potassium silicide (KSi2) [P-3m1]
functional: optB86b-vdW
formation energy: 0.0 eV per atom

ZnGaAsS [Pmm2]
functional: DFT-HSE06
theoretical least direct gap: 1.69 eV

wolframite-type iron(III) vanadate
functional: r2SCAN+U, with HSE06's ε∞
static dielectric constant: 37

cesium scandium selenide (CsScSe2) [R-3m]
functional: DFT-HSE06
theoretical least direct gap: 2.93 eV

lanthanum niobium tungsten oxide (La4Nb4W5O27) [P4/mmm]
functional: DFT-r2SCAN
density: 6.91 g/cm³
cohesive energy: 6.79 eV/atom
states at Fermi level: 0.203 per eV per atom

lithium magnesium fluoride (Li2MgF4) [R-3m]
functional: rev-vdW-DF2
theoretical band gap: 6.1 eV

intermetallic Li2Rh [R32]
functional: DFT-r2SCAN
density: 4.95 g/cm³
energy above competing phases: 19 meV/atom
cohesive energy: 3.00 eV/atom
states at Fermi level: 0.51 per eV per atom

LiGdSiO4 [I-4]
functional: DFT-HSE06
formation energy: -3.0 eV per atom